DFT results

The reaction Hf(NMe2)4 → HfC8H24N4(H)* (in which the surface's O-H bond parts, with what it took from the surface in brackets; Hf(NMe2)4 = tetrakis(dimethylamido)hafnium) at a full inhibitor layer of 1-octanethiol (bound by OctSH + OH* → C8H17S* + H2O; 4.2 per nm²), less one molecule per cell, on amorphous HfO₂ surface with an OH density of 6.7 nm⁻² (1.19 nm² supercell) was studied in rev-vdW-DF2//r²SCAN+rVV10 (remark: not checked against measurements; one patch of a glass that a learned potential made), where its reaction energy (from the separated reactants to the adsorbed products) equals -1.32 eV.